Simulation summary

r²SCAN+rVV10 run on Rb4AuH3 (Pmmm) finished: shortest Rb–H distance = 2.89 Å, shortest Rb–Au distance = 3.20 Å
r²SCAN+rVV10 run on MnTi5Te10 (P-1) finished: shortest Ti–Te distance = 2.73 Å, shortest Mn–Te distance = 2.79 Å
r²SCAN+rVV10 run on RbAuP (Cmce) finished: shortest P–P distance = 2.26 Å, shortest Au–P distance = 2.38 Å, shortest Rb–P distance = 3.31 Å
DFT-r2SCAN run on PbTiO3 (P2/c) finished: shortest Ti–O distance = 1.79 Å, shortest Pb–O distance = 2.25 Å
DFT-r2SCAN run on CeCuCd (P-62m) finished: shortest Cu–Cd distance = 2.74 Å, shortest Ce–Cu distance = 3.05 Å
DFT-r2SCAN run on Ti5TaAl4 (P4/mmm) finished: shortest Ti–Al distance = 2.77 Å, shortest Ti–Ta distance = 2.81 Å
r²SCAN+rVV10 run on TlSbO3 (P6322) finished: shortest Sb–O distance = 2.00 Å, shortest Tl–O distance = 2.54 Å
r²SCAN+U run on Rb2BaNpO5 (Immm) finished: shortest Np–O distance = 2.02 Å, shortest Rb–O distance = 2.83 Å, shortest Ba–O distance = 3.00 Å
DFT-r2SCAN run on Cu2Au3Al2 (Immm) finished: shortest Cu–Cu distance = 2.36 Å, shortest Cu–Al distance = 2.47 Å, shortest Cu–Au distance = 2.71 Å
DFT-r2SCAN run on MgNiRuAl (F-43m) finished: shortest Mg–Ni distance = 2.58 Å, shortest Mg–Ru distance = 2.58 Å, shortest Ni–Al distance = 2.58 Å
DFT-r2SCAN run on Li2MgPd2ZnGa2 (P-4m2) finished: shortest Li–Ga distance = 2.60 Å, shortest Li–Zn distance = 2.60 Å, shortest Pd–Ga distance = 2.63 Å, shortest Pd–Zn distance = 2.63 Å, shortest Mg–Pd distance = 2.69 Å
DFT-r2SCAN run on FeZn8 (Immm) finished: shortest Fe–Zn distance = 2.59 Å, shortest Zn–Zn distance = 2.61 Å
DFT-r2SCAN run on BaRu4As12 skutterudite finished: shortest Ru–As distance = 2.47 Å, shortest Ba–As distance = 3.30 Å
DFT-r2SCAN run on Ca2Pd3Bi2 (C2/m) finished: shortest Pd–Bi distance = 2.79 Å, shortest Pd–Pd distance = 2.81 Å, shortest Ca–Pd distance = 3.08 Å
DFT-r2SCAN run on LaMn2GeP (I4mm) finished: shortest Mn–P distance = 2.45 Å, shortest Mn–Ge distance = 2.51 Å, shortest La–Ge distance = 3.21 Å
DFT-r2SCAN run on TaRu2Au (P4/mmm) finished: shortest Ru–Au distance = 2.75 Å, shortest Ta–Ru distance = 2.75 Å
r²SCAN+rVV10 run on Tl4MgCl6 (R-3c) finished: shortest Mg–Cl distance = 2.53 Å, shortest Tl–Cl distance = 3.13 Å
DFT-r2SCAN run on GdCuW2O8 (P-1) finished: shortest W–O distance = 1.75 Å, shortest Cu–O distance = 1.94 Å, shortest Gd–O distance = 2.29 Å
r²SCAN+rVV10 run on Fr2KYbCl6 (Fm-3m) finished: shortest Yb–Cl distance = 2.58 Å, shortest K–Cl distance = 2.94 Å, shortest Fr–Cl distance = 3.90 Å
r²SCAN+rVV10 run on molybdenum tetrafluoride oxide (MoOF4) (P21/c) finished: shortest Mo–O distance = 1.65 Å, shortest Mo–F distance = 1.83 Å
r²SCAN+rVV10 run on NaTlPb2Se4 (P2/m) finished: shortest Tl–Se distance = 2.88 Å, shortest Na–Se distance = 2.89 Å, shortest Pb–Se distance = 3.00 Å
r²SCAN+rVV10 run on WMo3Se4S4 (P-6m2) finished: shortest Mo–S distance = 2.42 Å, shortest Mo–Se distance = 2.51 Å, shortest W–Se distance = 2.52 Å
DFT-r2SCAN run on Y2MgRh4Sn3 (P-4m2) finished: shortest Rh–Sn distance = 2.57 Å, shortest Mg–Rh distance = 2.66 Å, shortest Y–Rh distance = 3.24 Å
DFT-r2SCAN run on Ti6Nb2Mo (P-3m1) finished: shortest Ti–Mo distance = 2.76 Å, shortest Ti–Ti distance = 2.77 Å, shortest Nb–Nb distance = 2.80 Å
r²SCAN+U run on K2TlUBr6 (C2/m) finished: shortest U–Br distance = 2.92 Å, shortest Tl–Br distance = 3.24 Å, shortest K–Br distance = 3.30 Å
r²SCAN+rVV10 run on Sn6SeS5 (C2/m) finished: shortest Sn–S distance = 2.84 Å, shortest Sn–Se distance = 2.95 Å
DFT-r2SCAN run on AgZn2WO6 (P21/c) finished: shortest W–O distance = 1.90 Å, shortest Zn–O distance = 1.95 Å, shortest Ag–O distance = 2.06 Å
DFT-r2SCAN run on NiAlAs (F-43m) finished: shortest Ni–Al distance = 2.43 Å, shortest Ni–As distance = 2.43 Å
r²SCAN+rVV10 run on Y4FeCl4 (C2/c) finished: shortest Y–Cl distance = 2.82 Å, shortest Y–Fe distance = 2.84 Å
DFT-r2SCAN run on Pd2AsTe (P-6m2) finished: shortest Pd–As distance = 2.66 Å, shortest Pd–Te distance = 2.75 Å
DFT-r2SCAN run on V4CAs2 (Pbam) finished: shortest V–C distance = 1.98 Å, shortest V–As distance = 2.47 Å
DFT-r2SCAN run on La2NiAl7Ge4 (P-421m) finished: shortest Ni–Al distance = 2.46 Å, shortest Al–Ge distance = 2.51 Å, shortest La–Ge distance = 3.15 Å